According to r2SCAN+D3(BJ), In₃Se₂S in C2/m has a theoretical largest eigenvalue gap in the neighborhood of the Fermi level of 1.481 eV and a theoretical energy gap between occupied and unoccupied states of 1.481 eV. At the HSE06+D3(BJ) level, Br substituting for Te in Zn4Se3Te in Pmm2 (1 in 4) shows a theoretical largest eigenvalue gap in the neighborhood of the Fermi level of 1.921 eV and a theoretical energy gap between occupied and unoccupied states of 0.000 eV.